Simulation summary

GGA-PBEsol predicts that GaAlAs2 [Cm] (P1 order) has a theoretical Eg of 0.83 eV.
GGA-PBE gives TiWSi₄ [F222] a formation energy per atom of -0.43 eV atom⁻¹.
rev-vdW-DF2 gives Cr2SeTe [P4mm] (+0.8% uniaxial strain along [100]) a cell volume per atom of 20.2 Å3/atom.
GGA-PBEsol gives NaYSeTe [R3m] a cell volume per atom of 27.7 Å3/atom.
When In0.5Al0.5N (alloy, wurtzite, P63mc) is measured, the optical gap is 2.56 eV (film, sputtered on sapphire, degenerate n-type 10^20-10^21 cm-3, Burstein-Moss shifted). GW (G0W0@PBE) gives ordered In₀.₅Al₀.₅N [P3m1] a theoretical Eg of 1.70 eV.
WC gives Ge₃STe₂ [P3̄m1] a cell volume per atom of 24.1 Å3/atom.
GFN1-xTB (tight binding) gives a two-dimensional (2D) nanosheet of NbWS₄ (in-plane εxx = εyy = +2.4%) a D(E) averaged from about 0.2 eV below to about 0.2 eV above EF of 0.898 states/eV per atom, a strain energy of 11.32 meV per atom and a mean in-plane stress (σxx + σyy)/2 (negative in compression) of 2.163 N/m.
DFT-LDA predicts that a two-dimensional (2D) nanosheet of carbon (in-plane εxx = εyy = +1%) has a WF of 4.57 eV.
GGA-PBEsol gives NbAg [P6₃/mmc] a formation energy per atom of 1.12 eV atom⁻¹.
GGA-PBE predicts that ordered Hg₀.₅Zn₀.₅Te [P4̄m2] (uniaxial strain ε = -4.5% along [001]) (remark: without LO-TO splitting) has a highest Γ-point phonon frequency of 162 1/cm.
rSCAN predicts that elemental bismuth [P4/nmm] has a Fermi velocity averaged over the Fermi surface of 11.79 10⁵ m/s.
GGA-PBE predicts that CaNiPI [R3m] has a magnetic moment of 0.09 Bohr magnetons per atom.